First-principles data

HISS gives missing oxygen atom in the amorphous InGaZnO4 network (sample-averaged, E_F = CBM, ½O2 reference) (remark: a learned potential made the glass; not checked against measurements) a ΔE_f of the most stable configuration among the sites, q = +2 of 3.02 eV and a ΔE_f of the most stable configuration among the sites, q = 0 of 2.82 eV.